First-principles data

* In2Ga2Se3Te, sheet, +0.75% biaxial strain in its plane: DFT (PBEsol) (remark: doubtful) IP 5.34 eV
* AlSe, sheet, +0.75% uniaxial strain along a shortest lattice vector: DFT (r2SCAN) IP 5.30 eV
* SbInSeTe2, two-dimensional crystal: hybrid DFT (HSE06) (remark: doubtful) IP 5.07 eV
* GeSb2S2Te2, sheet, -1.6% biaxial strain in its plane: DFT-LDA (remark: doubtful) IP 6.36 eV
* CdCaCl4, two-dimensional crystal: DFT (PBE) IP 8.07 eV
* ordered PtS0.5Se1.5, two-dimensional crystal, biaxial strain ε_∥ = -1%: DFT (PBEsol) (remark: doubtful) IP 5.63 eV
* CdSe, two-dimensional crystal: DFT (PBEsol) IP 5.08 eV
* Bi2Te2S, two-dimensional crystal, uniaxial strain of +3.6% parallel to the shortest primitive vector: RPBE+D3 IP 5.46 eV
* GaSe, two-dimensional crystal, at the lattice parameters of GaTe: HSE06+D3(BJ) IP 6.06 eV
* H2ZnO2, two-dimensional crystal: DFT (PBE) IP 3.79 eV
* ZrSSe, sheet: DFT (PBEsol) (remark: doubtful) IP 5.75 eV
* AlP, two-dimensional crystal: DFT (PBE) IP 5.35 eV